Within DFT-HSE06, the (100) surface of Si2CSn (Fmm2) (12.8 Å film) is found to have a conduction band minimum below the vacuum level of 3.85 eV.
Within DFT-HSE06, the (11-20) facet of RbBrF2 (R-3m) (film thickness 4.6 Å) is found to have a conduction band minimum below the vacuum level of 2.32 eV.
The (11-20) facet of MgSc2MnO6 (R-3) (film thickness 10.5 Å) was studied in DFT-HSE06, where its conduction band minimum below the vacuum level equals 3.92 eV.
Within DFT-r2SCAN, the (100) facet of Zn5S2Te3 (I-4m2) (film thickness 4.1 Å) is found to have a conduction band minimum below the vacuum level of 3.25 eV.
The (010) surface of Sn5Se4 (P21/c) (11.4 Å film) was studied in DFT-r2SCAN, where its conduction band minimum below the vacuum level equals 4.20 eV.
Within MGGAC, the (100) surface of In2PAs (Pmn21) (10.6 Å film) is found to have a conduction band minimum below the vacuum level of 4.13 eV.
Within DFT-PBEsol, the (10-10) facet of MgCd2Se3 (P-3m1) (film thickness 13.7 Å) is found to have a conduction band minimum below the vacuum level of 5.46 eV.
Within DFT-PBEsol, the (100) facet of Na2SrCoO4 (I-4) (film thickness 11.4 Å) is found to have a conduction band minimum below the vacuum level of 4.77 eV.
The (10-10) facet of CaAgBi (P63mc) (film thickness 4.2 Å) was studied in BEEF-vdW, where its conduction band minimum below the vacuum level equals 3.85 eV.
The (11-20) surface of CaGeO3 (R-3) (10.3 Å film) was studied in DFT (LDA), where its conduction band minimum below the vacuum level equals 3.15 eV.
Within DFT-HSE06, the (100) facet of BaSrSi (Pnma) (film thickness 12.6 Å) is found to have a conduction band minimum below the vacuum level of 1.53 eV.
Within DFT (LDA), the (010) facet of CsAsH (C2/m) (film thickness 5.6 Å) is found to have a conduction band minimum below the vacuum level of 1.22 eV.